Calculated properties

PBEsol+D3(BJ) gives SrAl2S4 (I422) (-0.8% biaxial strain in the (110) plane) (remark: without LO-TO splitting) a highest phonon wavenumber at q = 0 (without LO–TO splitting) of 529 cm⁻¹.
LDA gives CoB2 (cobalt diboride) (Pmmn) an average volume per atom of 7.5 Å³/atom.
r2SCAN predicts that PdNiIn2 (Fm-3m) has a lowest Γ-point phonon frequency excluding acoustic modes (imaginary reported as negative) of 96.97 cm⁻¹.
PBEsol gives BaLa2Au (P4mm) an elastic constant C13 of 18.12 GPa, an elastic constant C33 of 37.79 GPa, an elastic constant C44 of 16.43 GPa, a directionally averaged bare plasma frequency of 3.425 eV, a basal-plane Drude plasma energy ħω_p of 3.502 eV and an ω_p ∥ c of 3.264 eV.